Computed values

* monoclinic HfO2 (P21/c), interstitial H next to interstitial H, net spin 1 μB at charge -1 and 0 μB at charge -2, in a metastable form at charge -2: DD-r2SCAN (remark: one charge is never the lowest (negative U); the pair isn't bound at some charges) charge-state transition level (-1/-2) referenced to the VBM 4.29 eV, charge-state transition level (-1/-2) under the CBM 2.29 eV
* 4H-SiC (P63mc), F on C's site next to P on Si's site, in its lowest form at each charge: r2SCAN (remark: not checked against measurements) charge-state transition level (+1/0) referenced to the VBM 2.13 eV, pressure dependence of the (+1/0) level above E_V, d(E_T − E_V)/dP 0 meV/GPa, pressure coefficient of the depth of the (+1/0) charge transition level below the conduction band edge 3 meV/GPa